Task: estimate the PBEsol on rescaled r²SCAN geometries result for an unsupported nanowire of diameter 2.15 nm with its axis along [111], made of scandium trialuminide (Al3Sc) (space group #221) (151 atoms per unit cell, composition Al113Sc38).
Answer: density of states at the Fermi level 0.455 states/(eV atom)

Task: estimate the DFT (r2SCAN) result for cubic SrTiO3 (Pm-3m) with a 3.7% W fraction on the Ti sublattice (6.2×10²⁰ cm⁻³) (periodic array of neutral dopants, at the undoped r2SCAN lattice, site symmetry m-3m) (remark: not checked against measurements).
Answer: mean bond distance between the tungsten atom and its first neighbours 1.920 Å, deviation of the tungsten position from the ideal site 0.00 Å and average bond length of the replaced host atom before doping 1.953 Å

Q: What does RPBE ΔSCF on r²SCAN+rVV10 geometries give for a B atom (bonded to 3 Cl, and to N of the surface) of intact adsorbed BCl3 on TiN(111), with a full layer of NH in the places of the next N (coverage 1.08 per nm²) (remark: not checked against measurements; an idealized termination)?
A: The E_B(B 1s) + Φ(adsorbate-free surface) − E_B(B 1s of B bonded to 3 Cl in gas-phase BCl3) is -5.01 eV.

Q: What does RPBE//rev-vdW-DF2 give for AlH2F* → AlH2* + F* on the Al-terminated Ni2Al3(10-11) surface (remark: this method puts whole depositions too far uphill)?
A: The reaction energy with each species adsorbed separately is 0.09 eV.

Task: estimate the hybrid DFT (HSE06) result for an O vacancy with added N near the interface of amorphous HfO2 on amorphous SiO2 (0.3 Å into the amorphous HfO2 from interface 1) (remark: one site in one model; a lower structure may be missing; not checked against measurements).
Answer: E_bind of N (isolated-atom reference, positive = stable against loss of the atom), same charge +2 with and without the atom 1.16 eV, binding energy E_b referenced to an isolated N atom, positive for a bound state, for the Fermi level at the valence band maximum of amorphous HfO2 1.16 eV and energy released on binding a free N atom, with the Fermi level at mid-gap of amorphous HfO2 5.28 eV

Task: estimate the RPBE//r²SCAN+rVV10 result for the reaction PH3(g) → PH2* + H* (dissociative adsorption; PH2 goes to the Ga atom and H to the As atom) at two bonded surface atoms (bare Ga and bare As) on −3.0% biaxially strained clean GaAs(110) (cell cross-section 1.27 nm² parallel to the surface) (remark: not checked against measurements).
Answer: adsorption energy before reaction (negative if bound) -0.15 eV and E_rxn (product vs. separated reactants) 0.15 eV

Task: estimate the RPBE on rescaled r²SCAN geometries result for a free-standing 1.13 nm thick (110) film of ZrN (space group Fm-3m) (7 atomic layers, 300 K, current along [1-10]) (remark: not checked against measurements).
Answer: G_ball/W (ΔE_F = -0.2 eV) 10.4 G₀/nm, G_ball/W (ΔE_F = -0.1 eV) 10.6 G₀/nm, G_ball/W (ΔE_F = +0.1 eV) 11.7 G₀/nm and G_ball/W (ΔE_F = +0.2 eV) 11.6 G₀/nm

Task: estimate the DFT (PBEsol) result for the band of the bend of OH bonded to Ga and In (mixed with the scissor of SiH2 bonded to two O; the 2nd highest in wavenumber of 5 such; one mode per cell) at the reacting site after the step O-SiH2(NEt2)* + H2O → O-SiH2(OH)* + HNEt2 (earlier: SiH2(NEt2)2 binds at O-H and loses NEt2 as HNEt2) on amorphous InGaZnO4 with 6.9 OH per nm² (1.2 nm² cell) (remark: not checked against measurements; one small patch, and a learned potential made the glass; the product may have lower forms).
Answer: IR intensity per cell with the field normal to the surface 0.0 km/mol

Q: What does r²SCAN+rVV10//rev-vdW-DF2 give for the reaction Pt(CH2CHCH2)2(g) → Pt(s) + 7/2 C(s) + 5/2 CH4(g) (remark: this method missed its lab check, putting depositions too far uphill)?
A: The electronic energy of reaction is -4.31 eV, the reaction free energy at 200 °C with each gas at 1 bar is -5.14 eV, the reaction free energy at 300 °C with each gas at 1 bar is -5.29 eV and the reaction free energy at 400 °C with each gas at 1 bar is -5.44 eV.

Task: estimate the G0W0@ωB97X-D3(BJ)//ωB97X-D3(BJ) result for gaseous ZrCl4(PH3) (name: tetrachloro(phosphine)zirconium) (remark: not checked against measurements).
Answer: binding energy of the occupied level numbered 1 from the HOMO, degenerate sets counted once 10.8 eV, binding energy of the occupied level numbered 2 from the HOMO, degenerate sets counted once 11.4 eV, binding energy of the occupied level numbered 3 from the HOMO, degenerate sets counted once 11.8 eV, binding energy of the occupied level numbered 4 from the HOMO, degenerate sets counted once 12.3 eV, binding energy of the occupied level numbered 5 from the HOMO, degenerate sets counted once 12.6 eV and binding energy of the occupied level numbered 6 from the HOMO, degenerate sets counted once 13.1 eV

Task: estimate the DD-r²SCAN result for a W-on-Ge substitution (WGe) in rutile germanium(IV) oxide (spin-polarized, total moment 1 μB at charge state +1 and 2 μB at charge state 0) (remark: such barriers missed their lab check, and real ones can be far lower).
Answer: electron capture barrier E_b (classical, CCD, initial charge state q = +1) 0.02 eV, Marcus barrier for electron capture in charge state +1 0.02 eV, ΔE_b for hole capture, q = 0 (classical, from potential energy curves along the configuration coordinate) 2.41 eV and non-radiative hole-capture barrier by Marcus theory, starting from charge state 0 2.37 eV

Q: What does r²SCAN with a full core hole give for an O atom (neighbours Zn at 1.99 Å (which has 4 O), In at 2.03 Å (5 O), In at 2.09 Å (6 O), In at 2.23 Å (6 O)) in amorphous oxide of In and Zn in the atomic ratio 2:1 (undefected host, quenched structure no. 6, broadening width 1 eV, energies corrected to reproduce the experimental peak in ZnO) (remark: not checked against measurements; a learned potential made the glass)?
A: The cross section at the 1st of 3 maxima in the O K-edge NEXAFS spectrum is 0.87 Mb, the O K-edge XAS peak cross-section (peak 2 of 3) is 0.94 Mb and the maximum cross-section of the 3rd of 3 peaks in the O K-edge absorption spectrum is 0.72 Mb.

Task: estimate the rev-vdW-DF2 result for AlH(CH3)2 adsorbed on Al/Ni-terminated NiAl(110) precovered with 3.0 (EtCp) per nm² (1.64 nm² cell) (remark: this method missed its lab check on clean surfaces; the clean surface's cell may differ in width).
Answer: E_ads − E_ads(clean surface), positive if weaker 0.52 eV

Q: What does ωB97M-V//r²SCAN+rVV10 give for TaCl5 on the unhydroxylated, clean rutile TiO2(110) slab (coverage 0.87 per nm², reacted: split into TaCl4 (on O and Ti) and Cl (on Ti), 1 Ta-Cl bond opened) (remark: not checked against measurements; depends on the slab's thickness; other products may be lower)?
A: The reactive adsorption energy relative to the gas-phase molecule (negative = exothermic) is -2.82 eV.

Q: What does DFT (r2SCAN) give for near-interfacial oxygen vacancy in the Si4O5N2/Si(001) system (0.8 Å into the amorphous Si4O5N2 from interface 1, total charge 0, reaction: among the atoms of Si-Si + HF, a step that breaks F-H and forms Si-F and Si-H) (remark: one path at one site in one model; an end point may not be fully relaxed; may include a change elsewhere in the stack; not checked against measurements)?
A: The relative energy of the initial state (zero: separated neutral site and HF gas molecule) is 0.27 eV.

Task: estimate the ωB97M-V/C-PCM//B3LYP-D4 result for the aqueous cleavage of the Si-O bond of Si(CH3)2-O in the ring Si(CH3)2O(SiH2O) (a cluster model of a low-k organosilicate) by acid hydrolysis with H3O⁺ (1 M etchant, 3 more waters treated explicitly, associative channel) (remark: this method missed its lab check; probably too high, as the hydronium must stay beside the bond).
Answer: free energy of the pre-reaction complex with respect to the isolated reactants at 25 °C 41.0 kJ/mol, Gibbs free energy of the first transition state (Si-O bond formation) relative to the separated reactants at 25 °C 48.3 kJ/mol, ΔG_IM relative to the sum of the isolated reactants (adduct intermediate, T = 25 °C) 51.9 kJ/mol, free energy of the second transition state (Si–O bond breaking and hydrogen transfer) with respect to the isolated reactants at 25 °C 51.3 kJ/mol and Gibbs energy ΔG of the post-reactive complex relative to the reactants at infinite separation (25 °C) -53.8 kJ/mol